Relaxed structures from a DFT study of interstitial B in Bi3SbTe6 (R-3m)

They can include metastable forms and reference structures, such as a clean host or a free molecule. Learned potentials proposed many of the starting structures, and made any amorphous part.

A periodic cell (BBi36Sb12Te72, charge +3), relaxed in r2SCAN+rVV10:
121
Lattice="-4.3691 -12.6126 10.4233 -13.1074 2.5225 10.4233 -13.1074 -2.5225 -10.4233" pbc="T T T"
Te -15.353 -3.812 -6.719
Te -13.098 -2.517 -3.914
Te -15.354 -6.302 -3.815
Te -17.503 -2.581 -3.812
Te -8.691 -2.581 -3.813
Bi -13.097 -5.076 -2.204
Sb -8.708 -5.055 -2.165
Bi -15.308 -1.238 -2.205
Bi -10.894 -1.243 -2.202
Bi -15.293 -8.859 -2.061
Sb -17.492 -5.06 -2.146
Bi -19.659 -1.232 -2.044
Bi -6.536 -1.239 -2.023
Te -15.282 -11.338 -0.031
Te -21.828 -7.559 -0.014
Te -17.436 -7.529 -0.004
Te -13.09 -7.531 -0.039
Te -8.755 -7.535 -0.009
Te -19.607 -3.764 -0.006
Te -6.594 -3.767 -0.001
Te -15.011 -3.623 0.034
Te -11.174 -3.625 0.04
Te -13.097 -0.296 0.042
B -13.093 -2.514 0.603
Bi -19.658 -13.861 2.024
Bi -15.27 -13.851 2.007
Bi -21.835 -10.088 2.024
Sb -17.481 -10.085 1.954
Bi -13.099 -10.091 1.972
Bi -24.015 -6.288 2.036
Bi -19.647 -6.298 2.007
Bi -15.316 -6.337 1.988
Bi -10.888 -6.329 2.017
Bi -6.542 -6.301 2.025
Bi -26.198 -2.509 2.036
Sb -21.835 -2.516 1.958
Bi -17.508 -2.53 1.989
Bi -8.691 -2.538 2.018
Sb -4.356 -2.524 1.97
Sb -13.094 -2.514 2.878
Te -13.079 -12.593 3.744
Te -17.461 -12.527 3.694
Te -24.086 -8.859 3.712
Te -19.59 -8.857 3.697
Te -15.341 -8.85 3.68
Te -10.842 -8.856 3.684
Te -6.608 -8.859 3.712
Te -21.83 -4.959 3.702
Te -4.36 -4.962 3.706
Te -23.942 -1.28 3.696
Te -19.707 -1.292 3.677
Te -6.487 -1.298 3.687
Te -21.848 -12.608 3.765
Te -26.2 -5.03 3.779
Te -17.47 -5.041 3.756
Te -8.715 -5.042 3.772
Te -13.098 -5.13 3.931
Te -15.366 -1.213 3.93
Te -10.834 -1.209 3.938
Te -19.615 -11.282 6.592
Te -15.311 -11.278 6.607
Te -21.834 -7.562 6.616
Te -13.095 -7.569 6.644
Te -4.365 -7.569 6.613
Te -23.945 -3.777 6.595
Te -17.482 -0.003 6.64
Te -8.721 0.008 6.63
Te -24.089 -11.308 6.663
Te -10.844 -11.306 6.679
Te -6.609 -11.315 6.668
Te -26.21 -7.64 6.662
Te -17.468 -7.636 6.697
Te -8.717 -7.625 6.681
Te -19.716 -3.753 6.697
Te -15.242 -3.759 6.729
Te -10.958 -3.743 6.717
Te -6.466 -3.738 6.695
Te -13.101 -0.068 6.704
Sb -17.466 -10.066 8.257
Sb -26.218 -10.09 8.382
Bi -21.857 -10.072 8.356
Bi -13.074 -10.087 8.405
Sb -8.726 -10.097 8.397
Bi -4.365 -10.087 8.359
Bi -6.543 -6.355 8.387
Bi -24.025 -6.328 8.355
Bi -19.682 -6.325 8.415
Bi -15.235 -6.296 8.433
Bi -10.909 -6.318 8.399
Bi -17.439 -2.487 8.429
Sb -13.09 -2.506 8.442
Bi -8.754 -2.494 8.403
Bi -15.292 1.274 8.382
Bi -10.906 1.274 8.374
Te -26.199 -12.605 10.392
Te -21.808 -12.616 10.38
Te -13.125 -12.619 10.385
Te -8.738 -12.601 10.397
Te -19.638 -8.866 10.416
Te -15.299 -8.872 10.425
Te -24.01 -8.814 10.38
Te -10.917 -8.83 10.404
Te -6.54 -8.82 10.405
Te -17.474 -5.048 10.417
Te -13.095 -5.044 10.414
Te -15.28 -1.254 10.406
Te -10.915 -1.254 10.402
Bi -24.026 -11.331 12.396
Bi -15.279 -11.293 12.449
Bi -10.907 -11.333 12.419
Sb -21.81 -7.546 12.372
Sb -13.098 -7.545 12.408
Bi -19.655 -11.302 12.45
Bi -17.46 -7.555 12.457
Bi -15.269 -3.769 12.461
Te -21.833 -10.007 14.109
Te -13.106 -10.013 14.127
Te -15.218 -6.331 14.144
Te -17.47 -10.075 14.203
Te -15.226 -8.79 17.089
Te -17.467 -10.082 20.826

A periodic cell (BBi36Sb12Te72, charge +1), relaxed in r2SCAN+rVV10:
121
Lattice="-4.3691 -12.6126 10.4233 -13.1074 2.5225 10.4233 -13.1074 -2.5225 -10.4233" pbc="T T T"
Te -15.338 -3.824 -6.698
Te -15.327 -6.276 -3.753
Te -13.097 -2.523 -3.812
Te -17.458 -2.572 -3.734
Te -8.733 -2.562 -3.739
Bi -15.306 -8.864 -2.052
Sb -17.494 -5.065 -2.103
Sb -8.708 -5.053 -2.104
Bi -13.1 -5.049 -2.072
Bi -15.274 -1.262 -2.063
Bi -10.917 -1.265 -2.058
Bi -19.652 -1.243 -1.989
Bi -6.548 -1.25 -1.979
Te -15.293 -11.361 -0.025
Te -17.489 -7.583 -0.023
Te -13.101 -7.581 -0.027
Te -19.659 -3.797 -0.009
Te -6.541 -3.801 -0.004
Te -8.757 -0.012 0.042
Te -14.977 -3.61 0.247
Te -11.221 -3.616 0.249
Te -13.098 -0.358 0.258
B -13.098 -2.529 1.052
Bi -19.663 -13.873 2.04
Bi -15.288 -13.866 2.032
Bi -21.836 -10.095 2.038
Sb -17.496 -10.114 1.975
Bi -13.109 -10.126 2.011
Bi -15.304 -6.375 2.021
Bi -10.904 -6.369 2.037
Bi -24.03 -6.294 2.034
Bi -19.641 -6.302 2.031
Bi -6.562 -6.3 2.048
Bi -26.208 -2.53 2.037
Sb -21.864 -2.524 1.981
Bi -17.52 -2.5 2.035
Sb -4.341 -2.533 1.984
Bi -8.68 -2.511 2.053
Sb -13.101 -2.537 3.39
Te -17.479 -12.55 3.726
Te -24.077 -8.851 3.729
Te -19.595 -8.873 3.724
Te -15.381 -8.923 3.697
Te -10.833 -8.916 3.7
Te -6.614 -8.865 3.734
Te -21.851 -4.975 3.72
Te -4.354 -4.978 3.723
Te -23.977 -1.293 3.72
Te -19.776 -1.293 3.705
Te -6.421 -1.3 3.714
Te -21.833 -12.609 3.795
Te -13.111 -12.615 3.787
Te -8.739 -5.056 3.802
Te -26.209 -5.041 3.795
Te -17.464 -5.046 3.786
Te -13.102 -5.466 3.855
Te -15.621 -1.057 3.868
Te -10.584 -1.068 3.888
Te -21.83 -7.57 6.613
Te -4.369 -7.573 6.603
Te -24.066 -11.32 6.688
Te -19.592 -11.334 6.671
Te -15.319 -11.337 6.686
Te -10.874 -11.331 6.704
Te -6.616 -11.323 6.658
Te -17.46 -7.68 6.705
Te -26.207 -7.637 6.67
Te -13.101 -7.647 6.681
Te -8.732 -7.641 6.668
Te -15.233 -3.758 6.673
Te -10.955 -3.753 6.665
Te -23.98 -3.747 6.666
Te -19.746 -3.727 6.704
Te -6.455 -3.734 6.701
Te -13.098 -0.059 6.653
Te -17.542 0.036 6.679
Te -8.657 0.043 6.674
Sb -17.459 -10.068 8.326
Sb -26.208 -10.095 8.382
Bi -21.842 -10.07 8.378
Bi -13.087 -10.097 8.444
Sb -8.739 -10.1 8.383
Bi -4.374 -10.094 8.351
Bi -6.544 -6.353 8.39
Bi -24.012 -6.332 8.368
Bi -19.683 -6.33 8.427
Bi -15.25 -6.31 8.416
Bi -10.921 -6.321 8.37
Bi -17.453 -2.496 8.413
Sb -13.098 -2.524 8.375
Bi -8.748 -2.491 8.402
Bi -15.3 1.258 8.362
Bi -10.907 1.26 8.363
Te -26.215 -12.605 10.412
Te -21.812 -12.59 10.432
Te -8.727 -12.61 10.417
Te -24.02 -8.827 10.397
Te -19.629 -8.818 10.391
Te -15.292 -8.814 10.423
Te -10.91 -8.828 10.419
Te -6.566 -8.846 10.394
Te -21.822 -5.038 10.383
Te -17.467 -5.045 10.418
Te -13.096 -5.027 10.388
Te -8.734 -5.045 10.412
Te -15.263 -1.273 10.386
Te -10.934 -1.27 10.386
Bi -24.048 -11.333 12.444
Sb -21.821 -7.561 12.408
Sb -13.093 -7.543 12.42
Bi -19.685 -11.305 12.476
Bi -15.252 -11.306 12.483
Bi -10.893 -11.332 12.453
Bi -17.465 -7.583 12.48
Bi -15.272 -3.779 12.455
Te -21.866 -9.975 14.138
Te -13.078 -9.967 14.147
Te -17.474 -10.085 14.24
Te -15.22 -6.33 14.156
Te -15.224 -8.794 17.088
Te -17.473 -10.092 20.826

A periodic cell (BBi36Sb12Te72, charge +2, atomic moments summing to 0.6 μB), relaxed in r2SCAN+rVV10:
121
Lattice="-4.3691 -12.6126 10.4233 -13.1074 2.5225 10.4233 -13.1074 -2.5225 -10.4233" pbc="T T T"
Te -15.355 -3.821 -6.709
Te -15.356 -6.276 -3.753
Te -8.732 -2.598 -3.755
Te -13.11 -2.529 -3.813
Te -17.466 -2.595 -3.743
Bi -13.11 -5.047 -2.066
Bi -10.933 -1.296 -2.056
Bi -6.546 -1.286 -2.056
Bi -15.298 -8.828 -2.047
Sb -17.475 -5.056 -2.027
Sb -8.74 -5.05 -2.038
Bi -19.659 -1.278 -2.038
Bi -15.283 -1.308 -2.032
Te -15.276 -11.355 -0.027
Te -17.472 -7.563 -0.014
Te -13.101 -7.567 -0.026
Te -19.655 -3.786 -0.012
Te -15.292 -3.788 -0.026
Te -10.922 -3.784 -0.032
Te -6.542 -3.78 -0.035
Bi -19.665 -13.871 2.031
Bi -15.276 -13.866 2.027
Bi -21.799 -10.09 2.039
Sb -17.456 -10.099 1.968
Bi -13.098 -10.089 2.025
Bi -24.004 -6.26 2.045
Bi -19.639 -6.289 2.007
Bi -15.29 -6.301 2.023
Bi -10.911 -6.294 2.01
Bi -6.564 -6.292 1.988
Bi -26.207 -2.527 2.037
Sb -21.838 -2.498 1.983
Bi -17.47 -2.524 2.021
Sb -13.12 -2.529 1.953
Bi -8.74 -2.544 1.981
Sb -4.343 -2.511 1.957
Te -17.468 -12.538 3.708
Te -19.561 -8.87 3.695
Te -15.347 -8.864 3.705
Te -10.85 -8.859 3.694
Te -6.636 -8.865 3.683
Te -13.1 -4.967 3.698
Te -21.831 -4.943 3.708
Te -4.38 -4.945 3.694
Te -23.962 -1.289 3.717
Te -19.715 -1.289 3.712
Te -15.223 -1.298 3.7
Te -10.993 -1.319 3.683
Te -6.473 -1.327 3.685
Te -21.839 -12.619 3.783
Te -13.096 -12.604 3.772
Te -26.213 -5.034 3.795
Te -17.468 -5.04 3.769
Te -8.726 -5.039 3.755
Te -23.805 -8.699 3.919
Te -15.346 -11.335 6.64
Te -10.854 -11.332 6.635
Te -13.098 -7.566 6.563
Te -15.235 -3.74 6.636
Te -17.468 -0.001 6.621
Te -24.074 -11.317 6.69
Te -19.571 -11.306 6.697
Te -6.626 -11.313 6.711
Te -26.212 -7.639 6.678
Te -17.48 -7.625 6.651
Te -8.714 -7.621 6.655
Te -4.414 -7.552 6.668
Te -21.796 -7.546 6.654
Te -6.494 -3.754 6.7
Te -23.965 -3.748 6.668
Te -19.713 -3.748 6.679
Te -10.953 -3.742 6.655
Te -13.103 -0.09 6.707
Te -8.737 -0.052 6.67
Sb -17.496 -10.109 8.3
Bi -13.1 -10.111 8.285
Sb -8.711 -10.103 8.297
Bi -15.292 -6.294 8.289
Bi -10.908 -6.302 8.298
Sb -13.097 -2.498 8.299
Sb -26.209 -10.089 8.407
Bi -21.86 -10.064 8.402
Bi -4.344 -10.062 8.426
Bi -24.017 -6.304 8.367
Bi -19.655 -6.286 8.408
Bi -6.546 -6.293 8.43
Bi -17.482 -2.506 8.37
Bi -8.716 -2.53 8.431
Bi -15.321 1.235 8.432
Bi -10.881 1.259 8.429
Te -26.207 -12.606 10.398
Te -21.838 -12.61 10.403
Te -17.463 -12.6 10.405
Te -13.101 -12.602 10.39
Te -8.743 -12.592 10.4
Te -24.035 -8.833 10.389
Te -19.634 -8.829 10.41
Te -6.573 -8.833 10.42
Te -8.762 -5.06 10.433
Te -21.84 -5.041 10.396
Te -17.442 -5.038 10.407
Te -15.268 -1.281 10.403
Te -10.93 -1.28 10.423
Te -13.105 2.52 10.417
Te -15.004 -8.666 10.553
Te -11.199 -8.67 10.562
Te -13.102 -5.366 10.565
B -13.104 -7.568 11.228
Bi -15.31 -11.403 12.428
Bi -24.025 -11.34 12.447
Bi -19.647 -11.347 12.431
Sb -21.85 -7.569 12.378
Bi -17.517 -7.559 12.432
Bi -10.906 -11.398 12.452
Bi -15.308 -3.74 12.464
Sb -13.108 -7.572 13.523
Te -21.842 -10.012 14.121
Te -17.47 -10.089 14.185
Te -13.104 -10.371 14.323
Te -15.524 -6.165 14.328
Te -15.244 -8.809 17.127

A periodic cell (BBi18Sb6Te36, charge +3), relaxed in r2SCAN+rVV10:
61
Lattice="-4.3691 -2.5225 -10.4233 8.7383 5.045 -10.4233 0 -15.1351 0" pbc="T T T"
Te 4.354 -5.074 -20.78
Sb 4.357 -7.376 -19.011
Bi 4.356 -0.058 -18.898
Te 2.274 -6.318 -17.097
Te 4.366 -10.386 -16.986
Te 4.347 -2.497 -17.02
Te 2.448 1.413 -16.981
B 4.373 2.524 -16.328
Te -0.004 -5.032 -14.272
Te -0.017 -12.672 -14.187
Te 2.238 -8.802 -14.21
Te 6.518 -8.802 -14.21
Te 4.371 -5.109 -14.208
Te 2.124 -1.245 -14.186
Te 6.606 -1.229 -14.207
Te 4.352 -12.621 -14.047
Sb 4.441 -7.592 -12.564
Sb -0.049 -15.161 -12.55
Bi -2.199 -11.339 -12.507
Bi 0.004 -7.544 -12.511
Bi -2.128 -3.795 -12.469
Bi 2.186 -3.801 -12.508
Bi 6.574 -3.792 -12.508
Bi 2.059 -11.258 -12.404
Bi 4.387 -0.155 -12.403
Bi 6.657 3.843 -12.39
Te -2.178 -13.852 -10.433
Te -0.03 -10.063 -10.425
Te 4.357 -10.096 -10.439
Te -2.175 -6.324 -10.444
Te 2.153 -6.303 -10.36
Te 6.542 -6.289 -10.441
Te 4.375 -2.563 -10.428
Te 0.023 -2.525 -10.431
Te 2.208 1.276 -10.355
Te 6.542 1.255 -10.436
Sb 0.161 -5.152 -8.59
Sb 4.188 2.418 -8.584
Bi -2.123 -16.358 -8.457
Bi 6.497 -8.811 -8.475
Bi -0.047 -12.596 -8.336
Bi 2.185 -8.881 -8.328
Bi -2.202 -8.774 -8.298
Bi 4.407 -5.087 -8.296
Bi 2.175 -1.31 -8.337
Bi 6.506 -1.233 -8.327
Te -2.283 -11.365 -6.684
Te 2.243 -11.426 -6.669
Te 0.033 -7.486 -6.674
Te 2.121 -3.861 -6.682
Te 4.33 0.091 -6.668
Te 4.381 -7.601 -6.598
Te -2.444 -3.635 -6.564
Te -0.007 -0.005 -6.617
Te 0.009 -10.098 -3.844
Te 2.128 -6.27 -3.787
Te 0.007 -2.565 -3.786
Te 2.228 1.287 -3.782
Sb 0.016 -4.968 -2.138
Bi 0.017 -12.56 -2.045
Te 0.01 0.006 -0.025

A periodic cell (BBi18Sb6Te36, charge +3), relaxed in r2SCAN+rVV10:
61
Lattice="-4.3691 -2.5225 -10.4233 8.7383 5.045 -10.4233 0 -15.1351 0" pbc="T T T"
Bi 4.391 0.167 -18.949
Sb 4.372 -7.61 -18.822
Te 4.355 -2.521 -17.24
Te 4.396 -10.044 -17.081
Te 2.24 -6.388 -17.101
Te 2.171 1.204 -17.093
B 4.938 -2.881 -15.178
Te 0.031 -5.054 -14.281
Te 4.455 -4.847 -14.336
Te 6.372 -1.477 -14.32
Te 4.407 2.458 -14.27
Te 0 -12.709 -14.245
Te 6.513 -8.861 -14.166
Te 2.321 -8.836 -14.198
Te 2.086 -1.219 -14.147
Bi 2.224 -11.437 -12.588
Bi -2.15 -3.751 -12.561
Bi -2.136 -11.365 -12.515
Bi 0.103 -7.593 -12.541
Bi 2.098 -3.759 -12.47
Bi 6.621 3.693 -12.524
Sb -0.018 -15.119 -12.432
Bi 4.298 0.004 -12.416
Sb 4.427 -7.834 -12.273
Bi 6.661 -3.862 -12.33
Te 4.394 -10.111 -10.502
Te -2.177 -6.332 -10.518
Te 2.204 -6.333 -10.456
Te 0.012 -2.536 -10.476
Te 2.205 1.259 -10.466
Te -2.184 -13.877 -10.43
Te -4.341 -10.113 -10.434
Te 0.054 -10.123 -10.447
Te 6.58 -6.368 -10.414
Te 4.358 -2.567 -10.427
Te 6.573 1.223 -10.422
Bi -2.036 -8.943 -8.467
Bi 6.441 -1.42 -8.497
Bi -2.172 -16.371 -8.376
Bi -0.01 -12.655 -8.387
Bi 2.23 -8.845 -8.383
Bi 4.389 -5.133 -8.389
Bi 2.142 -1.276 -8.383
Bi 6.553 -8.844 -8.32
Sb 0.083 -5.039 -8.341
Sb 4.395 2.422 -8.3
Te -2.22 -11.407 -6.682
Te 2.255 -11.398 -6.68
Te 0.039 -7.523 -6.698
Te -2.1 -3.827 -6.711
Te 2.159 -3.837 -6.666
Te 4.382 0.013 -6.666
Te 4.373 -7.584 -6.58
Te 0.009 -0.02 -6.607
Te 0.017 -10.084 -3.821
Te 2.156 -6.272 -3.755
Te 0.055 -2.648 -3.781
Te 2.255 1.303 -3.814
Bi 0.039 -12.581 -2.128
Sb 0.236 -4.966 -1.856
Te 0.019 -15.12 -0.024

A periodic cell (BBi18Sb6Te36, charge +1), relaxed in r2SCAN+rVV10 with forces of up to 0.13 eV/Å left:
61
Lattice="-4.3691 -2.5225 -10.4233 8.7383 5.045 -10.4233 0 -15.1351 0" pbc="T T T"
Sb 4.337 -7.557 -18.888
Bi 4.455 -0.001 -18.735
Te 4.346 -9.991 -17.097
Te 2.235 -6.362 -17.1
Te 4.399 -2.552 -16.986
Te 2.305 -13.772 -16.882
Te 4.4 2.542 -14.274
Te -0.049 -12.679 -14.175
Te 2.235 -8.793 -14.2
Te 6.499 -8.748 -14.24
Te -0.009 -5.081 -14.174
Te 4.356 -5.1 -14.161
Te 6.588 -1.262 -14.224
Te 2.112 -1.235 -14.184
Sb 4.368 -7.504 -12.573
Sb -0.055 -15.14 -12.543
Bi -2.208 -11.32 -12.451
Bi 2.193 -11.349 -12.523
Bi -0.008 -7.6 -12.464
Bi 4.449 0.049 -12.491
Bi 6.607 3.754 -12.513
Bi -2.151 -3.787 -12.397
Bi 6.576 -3.76 -12.409
Bi 2.153 -3.738 -12.426
Te 6.755 1.213 -10.753
Te -2.22 -13.891 -10.44
Te -0.009 -10.101 -10.423
Te -2.207 -6.317 -10.421
Te 2.184 -6.288 -10.448
Te 6.533 -6.322 -10.417
Te 0.009 -2.497 -10.39
Te 4.362 -2.479 -10.39
Te 8.694 -2.473 -10.39
Te 8.715 5.024 -10.395
Te 2.392 -13.678 -10.199
Te 4.304 -10.395 -10.204
B 3.505 -12.12 -8.895
Sb -0.001 -5.057 -8.458
Bi -2.238 -16.384 -8.382
Bi -0.153 -12.63 -8.396
Bi -2.197 -8.836 -8.368
Bi 2.135 -8.733 -8.401
Bi 4.325 -5.051 -8.403
Bi 6.51 -8.811 -8.33
Bi 2.138 -1.238 -8.267
Bi 6.528 -1.303 -8.235
Sb 5.313 1.895 -8.055
Te 2.348 -11.454 -7.038
Te -2.285 -11.371 -6.664
Te -0.007 -7.485 -6.66
Te -2.083 -3.822 -6.677
Te 2.103 -3.838 -6.673
Te -0.074 -15.118 -6.58
Te 4.352 -7.559 -6.613
Te 4.255 -0.189 -6.298
Te -0.003 -10.082 -3.792
Te 2.246 -6.347 -3.848
Te 0.055 -2.535 -3.821
Te 2.228 -13.825 -3.749
Sb 0.03 -5.019 -2.191
Bi -0.056 -12.575 -2.041

A periodic cell (BBi18Sb6Te36, charge +1), relaxed in r2SCAN+rVV10:
61
Lattice="-4.3691 -2.5225 -10.4233 8.7383 5.045 -10.4233 0 -15.1351 0" pbc="T T T"
Sb 4.417 -7.585 -18.887
Bi 4.299 -0.032 -18.905
Te 1.854 -13.924 -17.31
Te 4.398 -10.027 -17.089
Te 2.267 -6.447 -17.049
Te 4.33 -2.534 -17.03
Te 6.518 -8.733 -14.256
Te 2.1 -1.283 -14.262
Te 6.637 -1.266 -14.254
Te 4.362 2.519 -14.266
Te -0.009 -12.686 -14.158
Te 2.274 -8.85 -14.2
Te 0.023 -5.109 -14.204
Te 4.372 -5.103 -14.178
Sb 4.408 -7.5 -12.59
Sb -0.042 -0.058 -12.588
Bi 4.409 -0.026 -12.621
Bi 0.058 -7.613 -12.487
Bi 6.631 3.762 -12.529
Bi -2.184 -11.357 -12.423
Bi 2.214 -11.405 -12.418
Bi -2.138 -3.812 -12.448
Bi 2.181 -3.777 -12.416
Bi 6.589 -3.741 -12.419
Te 6.765 1.246 -10.759
Te 2.096 1.153 -10.499
Te -2.175 -13.89 -10.418
Te 0 -10.116 -10.387
Te -2.199 -6.341 -10.45
Te 2.181 -6.31 -10.429
Te 6.555 -6.291 -10.425
Te 0 -2.555 -10.409
Te 4.351 -2.53 -10.399
Te 8.689 -2.497 -10.382
Te 4.375 -10.362 -10.135
Sb 4.458 1.277 -8.845
Bi 0.033 -12.613 -8.429
Bi -2.226 -8.856 -8.352
Bi 2.16 -8.759 -8.382
Bi 6.584 -8.75 -8.401
Sb -0.072 -5.108 -8.435
Bi 4.356 -5.09 -8.387
Bi -2.196 -1.283 -8.363
B 4.353 -11.69 -8.222
Bi 2.091 -1.442 -8.192
Bi 6.452 -1.397 -8.148
Te 2.52 -11.403 -6.88
Te -2.198 -11.407 -6.683
Te -0.027 -7.526 -6.653
Te -2.206 -3.865 -6.711
Te -0.045 -15.142 -6.582
Te 4.387 -7.579 -6.613
Te 2.07 -3.96 -6.627
Te 4.219 -0.228 -6.261
Te 2.188 -13.867 -3.8
Te 0.018 -10.06 -3.791
Te 2.25 -6.366 -3.831
Te 0.051 -2.57 -3.84
Sb 0.119 -5.039 -2.182
Bi -0.018 -12.564 -2.071
Te 0.009 -0.006 -0.021

A periodic cell (BBi18Sb6Te36, charge +1), relaxed in r2SCAN+rVV10:
61
Lattice="-4.3691 -2.5225 -10.4233 8.7383 5.045 -10.4233 0 -15.1351 0" pbc="T T T"
Te 4.35 -5.029 -20.768
Sb 4.374 -7.533 -18.847
Bi 4.386 -0.017 -18.702
Te 2.07 -13.926 -17.079
Te 2.264 -6.287 -17.075
Te 4.369 -9.984 -17.033
Te 4.395 -2.511 -16.954
Te 3.992 -12.799 -14.329
Te 6.472 -8.375 -14.264
Te 0.057 -5.027 -14.16
Te -0.056 -12.654 -14.112
Te 2.246 -8.775 -14.112
Te 4.341 -5.056 -14.115
Te 2.112 -1.265 -14.119
Te 6.621 -1.214 -14.124
Bi 6.565 3.791 -13.722
Sb 0.002 -15.124 -12.406
Bi -2.19 -11.356 -12.368
Bi 2.154 -11.363 -12.419
Bi 0.02 -7.545 -12.411
Sb 4.392 -7.49 -12.416
Bi -2.137 -3.79 -12.438
Bi 2.186 -3.763 -12.374
Bi 6.573 -3.758 -12.417
Bi 4.339 0.013 -12.435
B 6.533 -11.353 -11.275
Te 8.443 -10.253 -10.565
Te 4.646 -10.238 -10.561
Te 6.553 1.586 -10.552
Te -2.188 -13.902 -10.36
Te 2.148 -13.882 -10.409
Te -2.181 -6.259 -10.384
Te 2.184 -6.307 -10.354
Te 6.594 -6.308 -10.39
Te -0.024 -2.496 -10.364
Te 4.404 -2.485 -10.351
Te 0.02 -10.061 -10.347
Bi -0.03 -12.6 -8.374
Sb 4.316 -12.636 -8.351
Bi -2.192 -8.795 -8.387
Sb 0.023 -5.048 -8.423
Bi 4.393 -5.049 -8.402
Bi 2.174 -1.282 -8.371
Bi 2.204 -8.814 -8.271
Bi 6.545 -8.787 -8.29
Bi 6.568 -1.243 -8.261
Bi -2.168 -16.38 -8.23
Te -2.242 -11.302 -6.707
Te 0.053 -7.495 -6.659
Te 2.196 -3.848 -6.71
Te -0.013 -15.136 -6.56
Te 2.234 -11.384 -6.631
Te -2.099 -3.821 -6.608
Te 4.353 0.078 -6.627
Te 4.386 -7.529 -6.545
Te 0.374 -2.813 -3.838
Te 2.23 -13.843 -3.732
Te 0.029 -10.037 -3.747
Te 2.152 -6.319 -3.683
Bi 0.008 -12.566 -2.024
Sb 0.075 -5.048 -1.997

A periodic cell (BBi18Sb6Te36, charge +2, atomic moments summing to 0.6 μB), relaxed in r2SCAN+rVV10 with forces of up to 0.13 eV/Å left:
61
Lattice="-4.3691 -2.5225 -10.4233 8.7383 5.045 -10.4233 0 -15.1351 0" pbc="T T T"
Te 4.369 -5.048 -20.833
Te 4.344 2.504 -20.813
Sb 4.337 -7.592 -18.869
Bi 4.526 -0.012 -18.754
Te 4.348 -10.013 -17.086
Te 2.253 -6.395 -17.085
Te 4.398 -2.555 -17.016
Te 2.331 1.323 -16.891
Te 4.4 2.524 -14.262
Te -0.045 -12.688 -14.218
Te 2.221 -8.78 -14.222
Te 6.485 -8.805 -14.192
Te 4.359 -5.107 -14.166
Te -0.008 -5.046 -14.193
Te 6.59 -1.257 -14.189
Te 2.141 -1.222 -14.161
Bi 2.172 -11.343 -12.567
Sb 4.356 -7.502 -12.564
Sb -0.054 -15.137 -12.537
Bi -2.186 -11.355 -12.46
Bi 0.011 -7.579 -12.464
Bi 4.429 0.033 -12.466
Bi 6.582 3.758 -12.453
Bi -2.157 -3.782 -12.409
Bi 6.583 -3.784 -12.422
Bi 2.159 -3.739 -12.43
Te 6.741 1.169 -10.542
Te -2.215 -13.899 -10.445
Te -0.008 -10.091 -10.447
Te -2.184 -6.314 -10.416
Te 2.179 -6.273 -10.444
Te 6.526 -6.344 -10.41
Te 0.011 -2.487 -10.393
Te 4.363 -2.5 -10.396
Te 2.346 -13.652 -10.236
Te 4.257 -10.333 -10.237
B 3.395 -12.041 -8.965
Bi -2.213 -16.395 -8.361
Bi -0.177 -12.632 -8.396
Bi -2.187 -8.845 -8.368
Bi 2.112 -8.694 -8.394
Sb 0.012 -5.033 -8.435
Bi 4.336 -5.047 -8.386
Bi 6.518 -8.814 -8.319
Bi 6.607 -1.395 -8.324
Bi 2.145 -1.236 -8.321
Sb 5.21 2.028 -8.115
Te 2.309 -11.427 -7.048
Te -2.293 -11.389 -6.651
Te -0.023 -7.466 -6.651
Te 2.114 -3.8 -6.668
Te -0.049 -15.117 -6.589
Te 4.332 -7.555 -6.602
Te -2.059 -3.808 -6.645
Te 4.379 -0.16 -6.44
Te 2.243 -13.825 -3.751
Te -0.003 -10.104 -3.798
Te 2.186 -6.312 -3.808
Te 0.023 -2.552 -3.761
Sb 0.055 -5.054 -2.145
Bi -0.046 -12.591 -2.032

A periodic cell (BBi18Sb6Te36, charge +2, atomic moments summing to 0.6 μB), relaxed in r2SCAN+rVV10 with forces of up to 0.11 eV/Å left:
61
Lattice="-4.3691 -2.5225 -10.4233 8.7383 5.045 -10.4233 0 -15.1351 0" pbc="T T T"
Te 4.37 2.517 -20.79
Sb 4.349 -7.617 -18.784
Bi 4.368 -0.064 -18.764
Te 4.383 -10.066 -17.081
Te 2.233 -6.35 -17.085
Te 2.137 1.221 -17.083
Te 4.336 -2.571 -17.001
Te -0.018 -5.048 -14.27
Te 4.362 2.504 -14.269
Te 0.027 -12.688 -14.184
Te 2.242 -8.811 -14.213
Te 6.455 -8.811 -14.169
Te 4.357 -5.121 -14.223
Te 2.142 -1.226 -14.179
Te 6.602 -1.234 -14.207
Bi -2.168 -11.367 -12.529
Bi 2.213 -11.328 -12.489
Bi 0.012 -7.564 -12.516
Sb 4.343 -7.566 -12.451
Bi 2.189 -3.797 -12.519
Bi 6.57 -3.795 -12.521
Bi 4.407 -0.01 -12.485
Bi 6.495 3.738 -12.505
Bi -2.192 -3.958 -12.426
Sb 0.147 0.068 -12.376
Te 2.177 1.248 -10.455
Te -2.206 -13.881 -10.429
Te -0.022 -10.089 -10.428
Te 4.37 -10.079 -10.424
Te -2.19 -6.361 -10.428
Te 2.155 -6.337 -10.398
Te 6.513 -6.299 -10.424
Te -0.007 -2.553 -10.421
Te 4.37 -2.563 -10.433
Te 8.712 -2.555 -10.397
Te 6.566 1.246 -10.421
Bi -0.075 -12.616 -8.473
Bi -2.282 -1.328 -8.515
Bi 2.165 -1.341 -8.477
Bi 6.639 -1.343 -8.455
Bi 2.17 -8.749 -8.435
Sb -0.041 -5.061 -8.36
Sb 4.445 2.557 -8.439
Bi -2.205 -8.873 -8.313
Bi 6.508 -8.814 -8.334
Bi 4.326 -5.066 -8.313
Te -2.249 -11.418 -6.654
Te -0.001 -7.522 -6.657
Te -2.15 -3.8 -6.661
Te 2.104 -3.823 -6.659
Te 2.228 -11.65 -6.619
Te 4.317 -7.591 -6.566
Te 4.145 0.172 -6.616
Te 0.257 0.137 -6.505
B 2.195 1.255 -5.885
Te -0.004 -10.12 -3.848
Te 2.122 -6.292 -3.793
Te -0.025 -2.637 -3.739
Te 2.202 1.263 -3.602
Bi -0.144 -12.547 -2.006
Sb -0.004 -5.087 -2.024
